Simulation summary

Q: What does DFT-HSE06 give for a neutral Zn-on-Mg antisite (next to 2 Ba, 9 Mg and 1 Zn) in BaMg11Zn (space group P-1) (26-atom cell)?
A: The N(E) within ~0.4 eV of EF is 0.390 states/eV per atom.